Computed values

cesium strontium hydride (CsSrH3) (space group #221) (ε_[001] = -1%, uniaxial) was studied in PBEsol, where its cell volume per atom equals 22 A^3/atom.
Within MACE-MPA-0 (machine-learned potential), Zr3S2Te2Se2 (space group P1) (P1 order with 53% unlike pairs) (remark: doubtful: it includes the strain energy of another functional's geometry) is found to have a relative energy vs. the P1 ordering with 67% heteroatomic pairs of -0.086 meV per atom.